Calculated properties

Compound & Space group & Case & Theory & Surface energy [J/m2] \\
\hline
InLi2Ni(110) slab & #216 & thickness t = 4.3 Å & DFT (PBEsol) & 0.89 \\
Ag3Zn3Ga2 & C2/m & (010) surface, 8.5 Å film & PET-OMAD-S (machine-learned potential) & 1.01 \\